{"compound": "SiHCl3 adsorbed on Si-terminated tetragonal MoSi2(112) precovered with 12.1 O per nm²", "system": "1.24 nm² cell", "method": "rev-vdW-DF2", "remark": "the surface itself rearranges; the layer has a lower arrangement that the search missed; may include a further rebuilding of the surface", "shortest adsorbate-to-substrate Cl–Si bond distance [Å]": 2.69, "r_max(Cl–Si), adsorbate-internal bonds [Å]": 2.10, "intra-adsorbate Si–H bond length [Å]": 1.47}
{"compound": "atomic Cl adsorbed on Si-terminated CoSi2(111) precovered with 16.1 Si per nm²", "system": "1.12 nm² cell", "method": "rev-vdW-DF2", "shortest adsorbate-to-substrate Cl–Si bond distance [Å]": 2.08}
{"compound": "WCl6 adsorbed on Si-terminated tetragonal WSi2(112)", "method": "rev-vdW-DF2", "remark": "some starts fell apart, so it may be short-lived", "shortest adsorbate-to-substrate Cl–Si bond distance [Å]": 2.17, "r_max(W–Cl), adsorbate-internal bonds [Å]": 2.76}
{"compound": "AlCl3/β-Si3N4(0001) adsorption system, bare surface", "system": "undissociated, 0.67 molecules/nm²", "method": "r2SCAN+rVV10", "remark": "the surface is metastable, as it has a lower form; at best metastable, as a reacted form is lower in r2SCAN+rVV10", "shortest Cl(adsorbate)-Si(surface) bond length [Å]": 2.17, "shortest Al(adsorbate)-N(surface) bond length [Å]": 1.79, "largest Al-Cl bond length change, adsorbed minus free molecule [Å]": 0.293}